Q: What does DFT-PBE give for the HgMg2(100) surface (Pnma) (12.2-Å-thick slab)?
A: The average DOS within approximately ±0.2 eV of the Fermi level is 0.335 states/eV per atom.

Task: estimate the DFT-HSE06 result for a neutral In vacancy (site 2 of 3) in InAlAs2 (P1) (24-atom cell).
Answer: calculated width of the largest electronic gap close to E_F 1.029 eV and calculated ε(lowest unoccupied) − ε(highest occupied) 0.000 eV

Task: estimate the AM05 result for a neutral Te vacancy in rock-salt BaTe (Fm-3m) (32-atom cell) (remark: doubtful: the moment doesn't fit the electron count, so bands are partly filled on this k-mesh).
Answer: net spin magnetization integrated over the cell 0.755 μB and largest local magnetic moment (spin contribution) 0.016 μB

Task: estimate the DFT-PBEsol result for Ti3ZrS7O (Cm) (remark: doubtful).
Answer: electron effective mass 1.69 m₀

Task: estimate the DFT-HSE06 result for Ca4SiI2Br2 (P-42m) (remark: doubtful: it includes the strain energy of another functional's geometry).
Answer: Ca4SiBr4–Ca4SiI4 mixing energy (P-43m endmembers as reference) 0.205 meV/atom

Task: estimate the DFT-r2SCAN result for a neutral Sb vacancy (site 1 of 3) in a sheet of BiSb3Se4Te2 (20-atom cell) (remark: doubtful).
Answer: work function 5.86 eV

Task: estimate the PET-OMat-S (machine-learned potential) result for a vanadium-on-Nb substitution in NbTaC2 (R-3m) (substituted fraction x = 1/7).
Answer: substitution energy E_sub 0.43 eV

Task: estimate the DFT-PBE result for a (010)-oriented surface of tsumgallite (HGaO2) (7.4-Å-thick slab).
Answer: electron affinity χ 4.01 eV

Q: What does DFT-r2SCAN give for a neutral Mg-on-S antisite in MgSO4 (Cmcm) (36-atom cell)?
A: The average displacement of first-nearest-neighbor atoms away from the defect site is 0.413 Å and the largest atomic shift in the host crystal is 0.491 Å.

Task: estimate the PET-OMat-S (machine-learned potential) result for the Nb2TaC3(001) surface (I4/mmm) (13.5-Å-thick slab).
Answer: specific surface energy 1.22 J m-2

Task: estimate the PW91 result for GaAlAg2Te4 (I-4).
Answer: formation energy per atom -0.30 eV/atom

Q: What does WC give for theta-TaN (P-6m2)?
A: The average DOS within approximately ±0.2 eV of the Fermi level is 0.037 states/eV per atom.

Q: What does DFT-PBE give for Pt3W (I4/mmm)?
A: The lattice parameter a is 3.919 Å, the lattice parameter c is 8.078 Å, the density is 20.59 g/cm3, the average nearest-neighbor distance ⟨d_NN⟩ is 2.771 Å and the shortest nearest-neighbor distance is 2.771 Å.

Q: What does r²SCAN+D3(BJ) give for a two-dimensional (2D) nanosheet of As2Se3 (C2/m) (2 ML)?
A: The calculated E_g (direct) is 0.965 eV.
When bulk As2Se3 (phase not stated) is measured, the smallest direct gap is 2.2 eV (single crystal, optical absorption and photoconduction).

Task: estimate the PET-MAD-S 1.6 (machine-learned potential) result for the (11-20) surface of InAl2P2As (P3m1) (8.0 Å film).
Answer: specific surface energy 0.81 J m-2

Q: What does PET-MAD-S 1.6 (machine-learned potential) give for a Sn-on-As substitution (SnAs) (4-fold site) in CuYAs2 (P4/nmm) (substituted fraction x = 1/16)?
A: The substitution energy E_sub is 1.78 eV.